{"compound": "a-InGaZnO4 model prepared by cooling at 270 K/ps", "system": "Ga atom (neighbours O at 1.82, 1.86, 1.88 and 1.90 Å; nearest metal Zn at 3.09 Å), defect-free, quenched sample 8", "method": "HSE06 ΔSCF on r2SCAN geometries", "remark": "not checked against measurements; a learned potential made the glass", "Ga 2p BE shift vs. mean Ga BE of the defect-free film [eV]": 0.08}
{"compound": "β-Ga2O3", "space_group": "C2/m", "system": "Mg on Ga's site next to interstitial Ga, charge +2, on the Ga site with 4 O at 1.84 to 1.87 Å and the Ga site with 6 O at 1.94 to 2.07 Å, atom: Ga with 4 O at 1.76 to 1.89 Å and 1 Mg at 2.55 Å, part of the defect", "method": "HSE06 ΔSCF on r2SCAN geometries", "remark": "such values missed their lab check, which had only other elements", "Ga 2p core-level binding energy shift relative to the average over Ga sites in the perfect crystal [eV]": 1.34}
{"compound": "amorphous In-Ga-Zn-O (In:Ga:Zn = 1:3:2)", "system": "Ga atom (neighbours O at 1.83, 1.88 and 1.89 Å; H at 1.58 Å; nearest metal Ga at 2.99 Å; 1.58 Å from the defect) at an O vacancy holding two H (charge 0; as two H on metals; the missing O was bonded to 2 Ga and 1 Zn; nearest metals Ga at 1.7 Å, Zn at 2.0 Å, Ga at 2.0 Å, Ga at 3.1 Å and In at 3.4 Å)", "method": "HSE06 ΔSCF on r2SCAN geometries", "remark": "not checked against measurements; a learned potential made the glass", "Ga 2p BE shift vs. mean Ga BE of the defect-free film [eV]": -0.24}
{"compound": "hexagonal gallium nitride", "system": "O_i center, charge 0, atom: Ga with 1 O at 1.81 Å and 3 N at 1.91 to 1.94 Å, 1.8 Å from the defect", "method": "HSE06 ΔSCF on r2SCAN geometries", "remark": "such values missed their lab check, which had only other elements", "Ga 2p binding energy shift with respect to the pristine bulk [eV]": 0.03}